Simulation summary

Formula & Space group & Case & Method & Sb isomer shift relative to InSb [mm/s] & Sb quadrupole coupling constant [mm/s] & V_zz at the Sb nucleus [×10²¹ V/m²] & Asymmetry parameter of the electric field gradient at Sb \\
\hline
ScCaSb & I4/mmm & 121Sb Mössbauer effect & r2SCAN+rVV10 & 1.84 & 0.14 & -0.32 & 0.00 \\
Sn3Pt4La2Sb & P-4m2 & 121Sb Mössbauer effect & r²SCAN & 0.85 & 5.17 & -11.8 & 0.00 \\
RhTbSb & Pnma & 121Sb Mössbauer effect & r²SCAN & 2.30 & -3.50 & 7.98 & 0.12 \\
FeSb2O6 & P42/mnm & 121Sb Mössbauer effect & r²SCAN & 7.19 & -1.40 & 3.20 & 0.96 \\
Ag4Sr2SbAs3 & P-4m2 & 121Sb Mössbauer effect & r²SCAN & -1.97 & 11.86 & -27.1 & 0.00 \\
Pt7YSb2 & I4/mmm & 121Sb Mössbauer effect & r²SCAN & 2.37 & 0.52 & -1.19 & 0.00 \\
Sm2K3SbTe6 & C2/m & 121Sb Mössbauer effect & r2SCAN+rVV10 & -7.13 & 1.43 & -3.26 & 0.01 \\
AgCaSb & Pnma & 121Sb Mössbauer effect & r²SCAN & 1.50 & -6.90 & 15.7 & 0.62 \\
BiLi4Rb2Sb & Pmm2 & 121Sb Mössbauer effect & r2SCAN+rVV10 & 1.65 & -2.89 & 6.59 & 0.33 \\
GaSb4F13 & I-4 & 121Sb Mössbauer effect & r²SCAN & -6.97 & 16.05 & -36.6 & 0.11 \\
Li8SbS6 & R-3 & 121Sb Mössbauer effect & r²SCAN & -4.07 & 0.03 & -0.059 & 0.36 \\
InMgSb & Pnma & 121Sb Mössbauer effect & r2SCAN+rVV10 & 0.72 & 4.28 & -9.77 & 0.68 \\